Compound; Symmetry; System; Method; Remark; Result
ferroelectric lithium metaniobate; R3c, no. 161; hafnium-for-niobium substitution; r²SCAN; -; hafnium Bader net charge at a total defect charge of +1 2.72 e
fluorinated monoclinic HfO2(-111), with 18.3 F per nm²; -; "top Hf atom (originally bonded to 6 F; already out on the surface, 6.3 Å from its lattice site) carrying 1 CF3COO (the surface has 1 F fewer), in a rebuilt form of the surface, 1.31 nm² cell"; r2SCAN+rVV10; "the surface has many rebuilt forms, and lower ones may exist; the surface is metastable, as it has a lower form"; "Bader charge of the Hf atom 2.87 e; total Bader charge on the ligands -0.71 e; outward movement of the Hf atom -0.37 angstrom; shortest Hf–surface bond length 2.08 angstrom; number of bonds anchoring the hafnium atom to the surface that remain 3"
HfF4(100); -; "top Hf atom (originally bonded to 6 F) carrying 4 tfac (the surface has 4 F fewer; tfac = trifluoroacetylacetonate), 1.52 nm² cell"; r2SCAN+rVV10; "a state may be metastable; crowded by its periodic images"; "Bader charge of the Hf atom 2.85 e; total Bader charge on the ligands -2.53 e; outward movement of the Hf atom 1.87 angstrom; shortest Hf–surface bond length 2.15 angstrom; number of bonds anchoring the hafnium atom to the surface that remain 2"